Calculated properties

- amorphous In-Ga-Zn oxide (In:Ga:Zn = 1:4:1), Ga atom (bonded to 4 O at 1.83 to 1.89 Å), defect-free, quenched sample 7: r2SCAN with semicore states (remark: such values missed their lab check; a learned potential made the glass) nuclear quadrupole coupling constant C_Q of ⁷¹Ga 8.0 MHz
- Hf impurity in the bcc-Mo Σ3(110) twist GB, 0.84 nm² per solute atom: RPBE (remark: the same calculation in r2SCAN missed its lab check) ΔE_seg for the most stable segregation site, bulk Mo substitutional reference (negative = attractive) 0.04 eV
- amorphous GaZnO_x (Ga/Zn = 1/2), Ga atom (bonded to 5 O; 3.60 Å from the defect) at interstitial H (charge -1; as H on metal; nearest metals Zn at 1.6 Å, Zn at 1.7 Å, Zn at 2.3 Å, Zn at 2.5 Å and Ga at 2.9 Å): HSE06 on r2SCAN geometries (remark: such values missed their lab check; a learned potential made the glass; usually not the lowest form at this charge; the sign means little, as η is near 1) nuclear quadrupole coupling constant C_Q of ⁷¹Ga -26.7 MHz
- O diffusion along the coincidence-site-lattice interface between Rh(111) and N-terminated WC-structured TaN(0001), near-coincidence 16:13 cell, rotated through 13.9°, TaN layer under 1.5% and 1.5% in-plane strain: r²SCAN (remark: this method missed its lab check; an idealized interface) energy penalty for substitutional occupancy by O relative to its most stable state there 0.00 eV, E(O_i) − E(most stable O state there) 0.92 eV